Computed values

Task: estimate the RPBE//rev-vdW-DF2 result for the reaction Zr(cyclo[CCHCHCHCH])(CH3)2(Cp)* → Zr(CH3)2(Cp)* + cyclo[CCHCHCHCH]* on Al-terminated D023-ZrAl3(110) (remark: no saddle was found on the path).
Answer: energy of the highest point on the proposed path relative to the adsorbed reactant 0.56 eV

Q: What does RPBE//rev-vdW-DF2 give for the reaction NiCp(NO)* → Ni(NO)* + (Cp)* on Ni/Si-terminated NiSi(010) (axes b < a < c) (remark: no saddle, and the path may rise further)?
A: The energy of the highest point on the proposed path relative to the adsorbed reactant is 0.96 eV and the highest energy on the proposed pathway, relative to the vapour-phase reactant is -0.37 eV.